Simulation summary

Cr3Co2SiC (#227) by PBEsol -> total magnetic moment per atom 0.3 μB per atom
KFe2Ge3O8(OH)3 (P63/m) by r2SCAN+U -> total magnetic moment per atom 0.0 μB per atom
rhodium sesquisulfide (#167) by r2SCAN+rVV10 -> total magnetic moment per atom 0.0 μB per atom
Cu2Mg2O3 (#16) by r2SCAN -> total magnetic moment per atom 0.0 μB per atom